Computed values

crystal & symmetry & functional & result \\
\hline
NH$_4$VBP$_2$O$_8$(OH) & P2$_1$/c & r²SCAN+U & mean spins with what they induce (V) 2 μB \\
Na$_4$CrIr$_3$S$_8$ & R-3m & r2SCAN & mean spins with what they induce (Cr) 3 μB \\
Ac$_2$CuO$_4$ & I4/mmm & r2SCAN & mean spins with what they induce (Cu) 0.64 μB \\
Y$_3$VPt$_{12}$ & P4/mmm & r2SCAN & mean spins with what they induce (V) 0.91 μB \\
monoclinic Rb2IrCl4F2 & C2/m & r²SCAN+rVV10 & mean spins with what they induce (Ir) 1 μB \\
EuHg$_2$ & P6/mmm & r²SCAN+U & mean spins with what they induce (Eu) 7.31 μB \\
MnOF & Imma & r2SCAN & mean spins with what they induce (Mn) 3.93 μB \\
RbVCl$_3$ & P6$_3$/mmc & r²SCAN+U+rVV10 & mean spins with what they induce (V) 3 μB \\
CaMg$_{14}$VO$_{16}$ & Pmmm & r2SCAN & mean spins with what they induce (V) 2.96 μB \\
CaCrTeO$_6$ & P-31c & r2SCAN & mean spins with what they induce (Cr) 1.98 μB \\
Mg$_2$SnVO$_6$ & P1 & r²SCAN+U & mean spins with what they induce (V) 1 μB \\
NaAg$_2$AcF$_8$ & I422 & r2SCAN & mean spins with what they induce (Ag) 1 μB \\
Pt$_2$VAl & P4/mmm & r2SCAN & mean spins with what they induce (V) 2.08 μB \\
BiCrF$_5$ & C2/c & r²SCAN+U & mean spins with what they induce (Cr) 4 μB \\
Ra2NbMoO6 & Fm-3m & r2SCAN & mean spins with what they induce (Mo) 2.8 μB \\
CuMg$_6$CoO$_8$ & P4/mmm & r2SCAN & mean spins with what they induce (Co) 2.01 μB \\
MgMnCrS4 & C2/c & r2SCAN & mean spins with what they induce (Mn) 4 μB; mean spins with what they induce (Cr) 3 μB \\
Mg$_2$WMoO$_6$ & P2$_1$/c & r²SCAN+U & mean spins with what they induce (W) 1 μB; mean spins with what they induce (Mo) 3 μB \\
BaY(BO3)2 & R-3 & r2SCAN & mean spins with what they induce (O) 0.17 μB \\
CaAg(SeO$_3$)$_2$ & C2/c & r2SCAN & mean spins with what they induce (Ag) 1 μB \\
Gd$_3$CuGeS$_7$ & P6$_3$ & r2SCAN & mean spins with what they induce (Gd) 7 μB \\
GdYO$_2$S & P3m1 & r2SCAN & mean spins with what they induce (Gd) 7 μB \\
BaLaCrO$_4$ & I4mm & r2SCAN & mean spins with what they induce (Cr) 2.94 μB \\
VTeI & P2$_1$/m & r²SCAN+rVV10 & mean spins with what they induce (V) 2 μB \\